Computed values

L12 CuNi₃ by DFT (PBE) (remark: doubtful) → largest spin moment on one atom 0.505 μB
NiClI (R3m) by revPBE → largest spin moment on one atom 1.353 μB
AlBN₂ (Cm), neutral vacant aluminum site (5-fold site), biaxially strained by -0.5% in the (001) plane (ordered-cell indices), supercell of 32 atoms by DFT (PBE) (remark: doubtful) → largest spin moment on one atom 0.509 μB
EuO, thin (110)-oriented layer, thickness ~9 Å, Gd replacing the outermost Eu atoms by hybrid DFT (HSE06) → largest spin moment on one atom 7.069 μB